{"compound": "VOF2", "space_group": "No. 44", "system": "magnetic moments in a 90° spiral", "method": "DFT-LDA", "largest local magnetic moment (spin contribution) [μB]": 0.996, "E − E(FM start) [meV per V atom]": -0.507}
{"compound": "PuNaCO5", "space_group": "No. 194", "method": "mBEEF", "largest local magnetic moment (spin contribution) [μB]": 3.261}
{"compound": "H4CuO2F2", "space_group": "C2/m", "method": "HSE12s", "largest local magnetic moment (spin contribution) [μB]": 0.856, "measured": "ordered moment 0.8 μB (for Cu, neutron diffraction)"}
{"compound": "SnMnTl2Te4", "space_group": "No. 121", "system": "+1% (001) biaxial strain", "method": "BLYP", "largest local magnetic moment (spin contribution) [μB]": 4.492}
{"compound": "half-Heusler NiErSb", "space_group": "No. 216", "method": "HSE12s", "largest local magnetic moment (spin contribution) [μB]": 3.037}
{"compound": "Al8Cu4Np", "space_group": "No. 139", "system": "(001)-plane biaxial strain: +4.5%, cell clamped out of plane", "method": "r2SCAN meta-GGA", "remark": "doubtful: the result may have an error that comes from the set-up or the analysis", "largest local magnetic moment (spin contribution) [μB]": 3.884}
{"compound": "Ti2NbCr3N6", "space_group": "No. 156", "method": "HSE06 hybrid DFT", "remark": "doubtful", "largest local magnetic moment (spin contribution) [μB]": 2.716}
{"compound": "MnMg7O8", "space_group": "No. 123", "method": "OFR2", "largest local magnetic moment (spin contribution) [μB]": 4.445}
{"compound": "IrNa2F6", "space_group": "No. 162", "system": "under 5 GPa", "method": "r²SCAN+rVV10", "largest local magnetic moment (spin contribution) [μB]": 0.597}
{"compound": "BaAl2Mn2O8", "space_group": "P-3", "method": "DFT (PBEsol)", "largest local magnetic moment (spin contribution) [μB]": 2.553}
{"compound": "CeLi3Sb2", "space_group": "No. 164", "system": "+1.2% shear, axes [11-20] and [1-100]", "method": "DFT (PBEsol)", "largest local magnetic moment (spin contribution) [μB]": 0.876, "energy relative to the unstrained structure [meV per atom]": 0.395, "shear stress τ [GPa]": 0.487}
{"compound": "FeOsSrO6", "space_group": "No. 162", "method": "HSE06 hybrid DFT", "remark": "not the ground state", "largest local magnetic moment (spin contribution) [μB]": 2.766}